crystal; measured; theory; calculated band gap [eV]
MgO; band gap 7.8 eV (magnesia); GW (G0W0 from PBE); 6.98